Simulation summary

* monoclinic Ba₂(O₂)F₂ in C2/m: r²SCAN average volume per atom 18.1 A^3/atom